DFT results

Within HSE06, alpha-silver gallium oxide (uniaxial [11-20] strain of -1%) is found to have a mean ε_trans of 0.225 %.
Ba2IrO4 (space group I4/mmm) (uniaxial [110] strain of -1.5%) was studied in r²SCAN, where its mean ε_trans equals 0.477 %.
Within r²SCAN, Ti2VSi2 (space group P4/mbm) (-1% uniaxial strain along [110]) is found to have a mean ε_trans of 0.273 %.
Within r²SCAN, SnSi5 (space group I-4m2) (uniaxial [001] strain of +3%) is found to have a mean ε_trans of -0.776 %.
Mg6NiPtPd4 (space group I4/mmm) (uniaxial [001] strain of +0.8%) was studied in r²SCAN, where its mean ε_trans equals -0.300 %.
2H-germanium (uniaxial [1-100] strain of -1%) was studied in r²SCAN, where its mean ε_trans equals 0.165 %.
Within HSE06+D3, CdI2-type SiS2 (space group P-3m1) (-0.5% uniaxial strain along [11-20]) is found to have a mean ε_trans of 0.074 %.
wurtzite boron phosphide (uniaxial [11-20] strain of +0.8%) was studied in r²SCAN, where its mean ε_trans equals -0.065 %.
In2Al2SbAs3 (space group P-4m2) (uniaxial [001] strain of -1.5%) was studied in HSE06, where its mean ε_trans equals 0.506 %.
Within r²SCAN, TaTi2SiC4 (space group P3m1) (-2.4% uniaxial strain along [0001]) is found to have a mean ε_trans of 0.769 %.
Within r²SCAN, Ti4TaCo3 (space group P4/mmm) (uniaxial [110] strain of +0.8%) is found to have a mean ε_trans of -0.298 %.
LaScGa2 (space group P4/mmm) (+0.5% uniaxial strain along [001]) was studied in r²SCAN, where its mean ε_trans equals -0.167 %.
SrCaAu2Ga2 (space group P-3m1) (uniaxial [1-100] strain of -1.5%) was studied in r²SCAN, where its mean ε_trans equals 0.555 %.
Within r²SCAN, 9R-BaRuO3 (space group R-3m) (-2.4% uniaxial strain along [11-20]) is found to have a mean ε_trans of 0.700 %.
1T-tin diselenide (uniaxial [11-20] strain of +1.5%) was studied in r²SCAN+D3(BJ), where its mean ε_trans equals -0.442 %.
calcium magnesium nitride (space group P-3m1) (uniaxial [0001] strain of -1.5%) was studied in r²SCAN, where its mean ε_trans equals 0.288 %.
Ga2Al2N3P (space group P3m1) (uniaxial [1-100] strain of +1.6%) was studied in PBEsol, where its mean ε_trans equals -0.411 %.
Within r²SCAN, Hf2RhAu3 (space group P4mm) (uniaxial [110] strain of +1%) is found to have a mean ε_trans of -0.228 %.
Within r²SCAN, RbAuC2 (space group P4/mmm) (uniaxial [001] strain of -3%) is found to have a mean ε_trans of 0.038 %.
Sr2Fe2OS2Cl2 (space group I4/mmm) (+2% uniaxial strain along [001]) was studied in r²SCAN, where its mean ε_trans equals -0.312 %.
Within PBEsol, nickel(II) oxide (space group R-3m) (uniaxial [1-100] strain of -1%) is found to have a mean ε_trans of 0.380 %.
MgBe5S2Te4 (space group P3m1) (uniaxial [0001] strain of +1.5%) was studied in HSE06, where its mean ε_trans equals -0.285 %.
Within r²SCAN, GaAlNP (space group P3m1) (+3% uniaxial strain along [0001]) is found to have a mean ε_trans of -0.666 %.
Within PBEsol, PdFeOTe (space group P4/nmm) (uniaxial [110] strain of -1%) is found to have a mean ε_trans of 0.296 %.
Within HSE06, chalcopyrite copper aluminum diselenide (space group I-42d) (uniaxial [110] strain of +2.25%) is found to have a mean ε_trans of -0.655 %.
HfZrSe3Te (space group P3m1) (-0.75% uniaxial strain along [1-100]) was studied in r²SCAN+D3(BJ), where its mean ε_trans equals 0.152 %.
Within r²SCAN, SnGe4 (space group R3m) (uniaxial [0001] strain of -0.8%) is found to have a mean ε_trans of 0.141 %.
In2AlN3 (space group P3m1) (uniaxial [0001] strain of -1.5%) was studied in r²SCAN, where its mean ε_trans equals 0.383 %.
Within r²SCAN, MnIn (space group P6/mmm) (-1% uniaxial strain along [11-20]) is found to have a mean ε_trans of 0.204 %.
CaPdNiP2 (space group I-4m2) (+3.6% uniaxial strain along [001]) was studied in r²SCAN, where its mean ε_trans equals -1.120 %.
MgZn2SeTe2 (space group P3m1) (+1.2% uniaxial strain along [0001]) was studied in r²SCAN, where its mean ε_trans equals -0.305 %.
B2PSb (space group R3m) (uniaxial [0001] strain of +0.5%) was studied in r²SCAN, where its mean ε_trans equals -0.057 %.